## hydroxylated monoclinic HfO2(-111) surface (2.3 terminal OH/nm², 2.3 bridging OH/nm²), surface Hf atom (bonded to 6 O, and to N of the adsorbate; 1.5 Å below the adsorbate-free surface's top heavy atom) beside the adsorbed product of the step O-H* + O-Zr(C5H5)(NMe2)2* → (O)2Zr(C5H5)(NMe2)* + HNMe2 (earlier: ZrCp(NMe2)3 binds at O-H and loses NMe2 as HNMe2), coverage 0.76 per nm²
r2SCAN ΔSCF on r2SCAN+rVV10 geometries results
remark: its lab check passed, but had no case like this; its calibration, in a metal, may not carry over; the product may have lower forms; less sure for a transition metal in a compound
BE(Hf 4f7/2) relative to E_vac of the surface prior to adsorption (single-line experimental calibration): 21.22 eV